Task: estimate the binary-encounter-Bethe (BEB) theory on G0W0 levels//ωB97X-D3(BJ) result for gaseous TePh2 (name: diphenyltellurium) (remark: not checked against measurements).
Answer: electron-impact total ionization cross section (TICS) at 50 eV 32.9 Å², electron-impact total ionization cross section (TICS) at 70 eV 34.0 Å², electron-impact total ionization cross section (TICS) at 100 eV 32.4 Å², electron-impact total ionization cross section (TICS) at 200 eV 25.0 Å², electron-impact total ionization cross section (TICS) at 500 eV 14.3 Å² and electron-impact total ionization cross section (TICS) at 1000 eV 8.63 Å²

Task: estimate the DD-PBE0 on HSE06 geometries result for the Li_i–Li_Ga complex in gallium nitride (GaN) (charge +1, spin 1, about Cs symmetry, nucleus: Ga with 4 N at 1.91 to 2.00 Å and 1 Li at 2.48 Å, 2.0 Å from the atom with the most spin).
Answer: C_Q(⁶⁹Ga) 26.7 MHz and Voronoi spin population of the atom -0.002 electrons

Q: What does HSE06 on r²SCAN geometries give for an O atom (bonded to 2 Ga and 2 Zn at 1.86 to 2.21 Å) in amorphous Ga-Zn oxide (Ga:Zn = 1:1) (defect-free, quenched sample 5) (remark: such values missed their lab check; a learned potential made the glass)?
A: The oxygen-17 quadrupolar coupling C_Q is 2.79 MHz.

Task: estimate the B3LYP-D4/C-PCM result for the second transition state in the aqueous oxidation of the Si-Si bond of SiF3-SiH3 (a cluster model of silicon) by H2O2 with HF (3 further explicit waters, etchant at 1 mol/L, its parts already together, multistep oxidation; at this point: 2 Si-O bonds form, Si-Si breaks, O-O breaks and H transfer).
Answer: length of the Si–Si bond to the leaving group 2.444 Å and imag. freq. (abs. value) 404 cm-1

Q: What does DFT-r2SCAN give for a vacancy of O in ZrSiO4 (I41/amd) (net spin 0 μB at charge +2 and 1 μB at charge +1) (remark: one charge is never the lowest (negative U); other motions may carry the capture; one vibration describes it poorly; such barriers missed their lab check, and real ones can be far lower)?
A: The ΔE_b for e⁻ capture (Marcus), initial charge state +2 is 0.02 eV.

Task: estimate the PBE0-D3(BJ)/SMD//B3LYP-D4 result for the aqueous cleavage of the Si-Si bond of SiH2(SiH3)-SiH3 (a cluster model of silicon) by water (6 further explicit waters, in pure water, direct path with no adduct) (remark: this method missed its lab check; in ωB97M-V/SMD it lies below a neighboring minimum, so is no barrier from that side).
Answer: Gibbs free energy of the second transition state (H transfer) relative to the separated reactants at 25 °C 103.7 kJ/mol

Task: estimate the harmonic transition-state theory on optB88-vdW//rev-vdW-DF2 result for CH3CH2OH* → CH3CHOH* + H* on Ru(0001) already carrying 9.8 × 10¹⁴ CO/cm² (1.02 nm² cell) (remark: the same calculation in rev-vdW-DF2 missed its lab check on clean surfaces' barriers; the barrier may be too high, as the path starts above the reactants' lowest state).
Answer: decadic logarithm of the forward rate coefficient in s⁻¹ at 200 °C -1.6, decadic logarithm of the forward rate coefficient in s⁻¹ at 300 °C 0.9 and decadic logarithm of the forward rate coefficient in s⁻¹ at 400 °C 2.6

Q: What does PBE0-D3(BJ)/SMD//B3LYP-D4 give for Ge-Si bond breaking by F⁻(aq) in SiGe modeled as a GeH2F-SiH3 cluster (3 further explicit waters, etchant at 1 mol/L, direct path with no adduct) (remark: this method missed its lab check; the change with temperature is unreliable; ωB97M-V's barriers for Ge and SiGe are far above those from measured etch rates)?
A: The log10(k_Eyring/s⁻¹) per bond at 80 °C with 1 mol/L etchant is -10.4.

Q: What does r²SCAN ΔSCF give for the Cu_i–Sc_Hf complex in monoclinic hafnium oxide (P21/c) (charge +2, atom: Sc with 7 O at 2.04 to 2.30 Å and 1 Cu at 2.55 Å, part of the defect) (remark: such values missed their lab check, which had only other elements)?
A: The Sc 2p BE shift referenced to the scandium-on-hafnium defect with charge -1 is 0.61 eV, the Sc 2p initial-state CLS vs. Sc_Hf (q = -1) is 0.64 eV and the final-state component of the Sc 2p CLS (vs. Sc_Hf with q = -1) is -0.03 eV.

Task: estimate the rev-vdW-DF2//r²SCAN+rVV10 result for the reaction OH(surface) + HBr(g) → Br(surface) + H2O(g) on restructured hydroxylated hexagonal La2O3(0001) carrying OH, following ligand exchange of 5.0 OH nm⁻² for Br (1.20 nm² cell) (remark: not checked against measurements; a rebuilt layer, which a real surface needn't reach).
Answer: average ΔE of reaction over the coverage range from zero to the present coverage -0.92 eV and average reaction energy from 2.5 per nm² to this coverage -0.63 eV

Q: What does HSE06 (relaxed in HSE06) give for H interstitial in amorphous SnO2 (156-atom sample no. 2) (remark: a learned potential made the glass; the activation energy is too high, to judge by measurements on In-Ga-Zn oxides)?
A: The macroscopic migration barrier, highest saddle on the easiest long-range path minus deepest-site energy, q = +1 is 1.62 eV.

Task: estimate the HSE06 on r²SCAN geometries result for an O atom (bonded to 2 In and 1 Ga at 1.82 to 2.10 Å) in amorphous InGaO_x (In/Ga = 1/1) (defect-free, quenched sample 6) (remark: such values missed their lab check; a learned potential made the glass).
Answer: oxygen-17 quadrupolar coupling C_Q 5.22 MHz

Q: What does DFT-HSE06 give for the Ca_La defect in rhombohedral lanthanum aluminate (net spin 2 μB at charge +1 and 1 μB at charge 0)?
A: The donor level (+/0) above E_v is 0.13 eV and the donor level (+/0) below E_c is 5.33 eV.

Task: estimate the DFT-r2SCAN result for the F_O–C_O complex in alpha-quartz silica (net spin 1 μB at charge +2 and 0 μB at charge +1, in a metastable form at charge +1) (remark: one charge is never the lowest (negative U); a lower electronic state was found; the pair isn't bound at some charges; this method missed its lab check).
Answer: double donor level (2+/+) above E_v 1.82 eV and double donor level (2+/+) below E_c 4.78 eV

Q: What does r²SCAN+rVV10 give for one Pb atom on free-standing monolayer 1H-MoS2 with Re in place of one Mo (where it lands) (remark: this method missed its lab check)?
A: The atom-to-midplane distance of the sheet is 4.15 Å.

Task: estimate the TASK result for arsenic vacancy (V_As) in the vicinity of the Al2O3/In0.5Ga0.5As(110) interface (3.1 Å into the In0.5Ga0.5As from interface 1, the upper (110) face of In0.5Ga0.5As against Al2O3, at a site bonded to 2 Ga + 2 In) (remark: one site in one model; includes a wider rearrangement of the stack; not converged with the cell's size; the same calculation in HSE06 missed its lab check).
Answer: defect effective U parameter centered on charge state +1 1.19 eV, defect effective U parameter centered on charge state 0 0.11 eV, defect effective U parameter centered on charge state -1 0.56 eV and defect effective U parameter centered on charge state -2 0.09 eV

Task: estimate the ωB97X-V result for the WCl6 + CH3CH2OH → W(CH3CH2O)Cl5 + HCl protolysis transition state in the gas phase (singlet path).
Answer: forming H–Cl bond length 1.53 Å and Mayer bond order of the forming H-Cl bond 0.54

Q: What does transition-state theory on ωB97M-V//r²SCAN+rVV10 give for the ligand transfer F* + SiHCl(CH3)2 → H* + SiFCl(CH3)2, which hands H to a top Al atom (originally bonded to 6 F) on six-coordinate site of α-AlF3(01-12) (1.92 nm² cell) (remark: r2SCAN+rVV10 missed its lab check on barriers; a higher saddle may lie on the way; a lower path may exist; the barrier may be largely the molecule's release from another site; the products lie above the transition state)?
A: The log10 r (r in s⁻¹ per free site) from the gas phase at 1 Torr, 150 °C is -1.1, the log10 r (r in s⁻¹ per free site) from the gas phase at 1 Torr, 250 °C is -1.0, the log10 r (r in s⁻¹ per free site) from the gas phase at 1 Torr, 350 °C is -0.9, the base-10 logarithm of the forward rate constant in s⁻¹ at 150 °C, with the adsorbed state as the initial state is -1.0, the base-10 logarithm of the forward rate constant in s⁻¹ at 250 °C, with the adsorbed state as the initial state is 1.3 and the base-10 logarithm of the forward rate constant in s⁻¹ at 350 °C, with the adsorbed state as the initial state is 3.0.

Task: estimate the optB86b-vdW result for a parallel WSi2N4 bilayer sliding from AbBcBbA BcCaCcB to AbBcBbA CaAbAaC stacking (under a vertical pressure of 4 GPa, sites lettered from the bottom, anions in capitals) (remark: not checked against measurements).
Answer: unit-cell parameter frozen at the single-layer value 2.908 Å, change in the electrostatic potential offset (upper vacuum plateau minus lower) -529.7 mV, switchable out-of-plane polarization P_2D (half the absolute change in dipole per area) 2.345 pC/m, critical shear stress for interlayer sliding 1049 MPa, 2D stiffness coefficient C11 of a single layer 559.0 N/m and 2D stiffness coefficient C12 of a single layer 156.9 N/m

Task: estimate the harmonic transition-state theory on r²SCAN+rVV10//rev-vdW-DF2 result for chlorine transfer to the surface (CoCl2* → CoCl* + Cl*) on Si-terminated CoSi2(111) with an initial Si adatom density of 16.1 nm⁻² (1.12 nm² cell) (remark: the same calculation in rev-vdW-DF2 missed its lab check on clean surfaces' barriers; it may split as it lands).
Answer: decadic logarithm of the forward rate coefficient in s⁻¹ at 200 °C 3.0, decadic logarithm of the forward rate coefficient in s⁻¹ at 300 °C 4.7 and decadic logarithm of the forward rate coefficient in s⁻¹ at 400 °C 5.9

Q: What does HSE06 on r²SCAN geometries give for a Zn atom (bonded to 4 O; 3.91 Å from the defect) at an O vacancy (charge 0; the missing O was bonded to 1 In and 2 Ga; nearest metals Ga at 1.7 Å, Ga at 1.8 Å, In at 2.6 Å, In at 3.2 Å and Zn at 3.5 Å) in amorphous indium gallium zinc oxide with an atomic ratio of In:Ga:Zn = 2:3:1 (remark: such values missed their lab check; a learned potential made the glass)?
A: The ⁶⁷Zn quadrupolar coupling constant C_Q is 38.6 MHz.

Task: estimate the ωB97M-V/C-PCM//B3LYP-D4 result for the aqueous oxidation of the Ge-Ge bond of Ge(OH)2-Ge on an edge of a ten-atom cage cut from germanium and capped with H, as on a (100) face (a cluster model of germanium) by HO2⁻ (3 further explicit waters, etchant at 1 mol/L, multistep oxidation) (remark: this method missed its lab check).
Answer: G(reactant complex) − G(separated reactants) at 25 °C 2.7 kJ/mol, ΔG of TS1 for Ge-O bond formation at 25 °C with respect to the separate reactants 27.7 kJ/mol, free energy of the adduct intermediate relative to the isolated reactants at 25 °C -5.9 kJ/mol, second transition-state free energy at 25 °C for germanium–oxygen bond formation with hydrogen transfer and cleavage of the Ge–Ge and O–O bonds, referenced to infinitely separated reactants 56.6 kJ/mol and G_rel of the product complex (25 °C, reference: infinitely separated reactants) -347.9 kJ/mol

Q: What does PBEsol on HSE06 geometries give for an O vacancy with added F (charge +1; 0.8 Å into the amorphous Al2O3 from the interface at the Ga face (0001) of Al0.25Ga0.75N; nearest its centre are F at 0.0 Å, Al at 1.9 Å and Ga at 2.0 Å) in a stack of Al2O3 film on the Al0.25Ga0.75N(0001) substrate (remark: atoms' shifts narrowly missed their lab check; one small model of the interface; the glass has partly ordered)?
A: The defect-induced initial-state Al 2p CLS of a single atom at 1.9 Å from the centre of the defect is 0.85 eV, the defect-induced initial-state Ga 2p CLS of a single atom at 2.0 Å from the centre of the defect is 1.01 eV, the defect-induced initial-state Al 2p CLS of a single atom at 2.1 Å from the centre of the defect is 0.79 eV, the defect-induced initial-state O 1s CLS of a single atom at 2.4 Å from the centre of the defect is 0.69 eV, the defect-induced initial-state O 1s CLS of a single atom at 2.6 Å from the centre of the defect is 0.45 eV and the defect-induced initial-state N 1s CLS of a single atom at 2.7 Å from the centre of the defect is 0.65 eV.

Task: estimate the r²SCAN+rVV10 result for the reaction P-O + CH3OH → P-OCH3 + H-O of one molecule with one P-O bond in amorphous Si28B6P4O75 (BPSG, 3 B : 2 P : 14 Si) (at one 1.56 Å bond picked for a low transition state, with the attacked P bonded to 4 O, and the leaving O to 1 P and 1 Si at an angle of 147° to the bond, at the transition state) (remark: the glass is a bond-switching model; the highest of 2 saddles; the H passes by way of another atom; a higher saddle may lie on the way).
Answer: Bader atomic charge Q of the attacked phosphorus centre 3.74 e, QTAIM charge of the leaving O atom -1.60 e, QTAIM charge of the molecule's O atom -1.23 e and atoms-in-molecules (AIM) net charge of the transferred hydrogen 0.64 e

Q: What does PBEsol on rescaled r²SCAN geometries give for migration of the hydrogen interstitial in Ta4N5 (I4/m) (remark: not checked against measurements)?
A: The classical migration barrier in the [001] direction (no zero-point correction) is 2.03 eV and the activation energy for migration parallel to [001] including r2SCAN zero-point energy is 1.95 eV.

Task: estimate the RPBE result for a normal Si-N bond close to the Si(001)/Si3N4 interface (1.8 Å into the amorphous Si3N4 from interface 1, total charge 0, reaction: among the atoms of Si-N + H2, a step that breaks H-H and forms Si-H, Si-H and N-H) (remark: one path at one site in one model; a more direct path may be much lower; not checked against measurements).
Answer: TS energy referenced to the separated reactants, neutral site and gas-phase H2 2.07 eV

Task: estimate the RPBE on r²SCAN geometries result for the Pt_i defect in nickel disilicide (NiSi2) (Fm-3m) (remark: not checked against measurements; it pushes an atom of Ni off its site).
Answer: heat of solution of Pt from bulk platinum 0.74 eV

Task: estimate the rev-vdW-DF2 result for CH2CHCHC* → CHCHCHC* + H* on the Si/Ti-terminated C54-TiSi2(131) surface (lattice parameters a < b < c) (remark: the barrier may be far too high, as the path may not begin at the reactant's lowest pose).
Answer: C–H distance in the transition state, breaking bond 1.60 Å, ν_imag of the transition state (magnitude, slab frozen) 1147 cm-1, transition-state net Bader charge of the adsorbate -2.80 e and zero-point energy correction to the forward activation energy -0.14 eV

Task: estimate the HSE06 on r²SCAN geometries result for an O atom (bonded to 2 In and 2 Zn at 1.98 to 2.29 Å) in amorphous In-Zn oxide (In:Zn = 1:5) (defect-free, quenched sample 5) (remark: such values missed their lab check; a learned potential made the glass).
Answer: oxygen-17 quadrupolar coupling C_Q -3.01 MHz

Task: estimate the DFT-r2SCAN result for Ni migration by the vacancy mechanism in NbN (P-6m2) (on Nb's site, paired with a vacancy of Nb).
Answer: net atomic charge of Ni from Bader analysis, lowest-energy state 0.63 e, local magnetic moment on Ni in the most stable configuration 0 μ_B, defect-induced volume change upon relaxation, lowest-energy state -5.2 Å³ and shortest Ni-N distance in the lowest-energy state 1.88 Å

Task: estimate the r²SCAN ΔSCF on r²SCAN+rVV10 geometries result for an N atom (in C2H6N; bonded to 2 C, and to 2 Rh of the surface) of reacted Ta(NMe2)5 (split into C8H24N4Ta (on Rh) and C2H6N (on Rh)) on bare Rh(111) surface (coverage 1.01 per nm²) (remark: not checked against measurements; other products may be lower).
Answer: core-level N 1s binding-energy shift (relative to N bonded to 2 C and Ta in gaseous Ta(NMe2)5, a mean over 5 such atoms, after adding the adsorbate-free surface's work function) 0.69 eV, initial-state part of the N 1s shift (relative to N bonded to 2 C and Ta in gaseous Ta(NMe2)5, a mean over 5 such atoms, after adding the adsorbate-free surface's work function) 3.35 eV and final-state (screening) part of the N 1s shift (relative to N bonded to 2 C and Ta in gaseous Ta(NMe2)5, a mean over 5 such atoms, after adding the adsorbate-free surface's work function) -2.66 eV

Q: What does r²SCAN on r²SCAN+rVV10 geometries give for a surface Mo atom (bonded to 10 Mo, and to Br of the adsorbate; level with the adsorbate-free surface's top heavy atom; one of 9 alike) beside reacted SiBr4 (split into BrSi (on Mo) and 3 × Br (on Mo)) on bare Mo(110) (coverage 0.89 per nm²) (remark: other products may be lower)?
A: The ground-state partial charge on Mo from Bader analysis is 0.13 e and the QTAIM charge of Mo in the presence of the core hole, including the hole's charge is -0.30 e.